{"formula": "MgSn2Pb2Se3Te2", "sg": "Cm", "xc": "GGA-PBE", "remark": "doubtful: the cell and its end members may not have kept one structure", "ΔH_mix relative to MgPb4Se3Te2 (Cm) and MgSn4Se3Te2 (Cm) [meV atom⁻¹]": 2.429}